First-principles data

BaAl4Se7 [C2/c] was studied in HSE06, where its theoretical energy band gap equals 2.74 eV.
Within HSE06@PBE, trigonal ordered Sn0.25Ge0.25Si0.5O2 [P3] is found to have a theoretical energy band gap of 5.34 eV.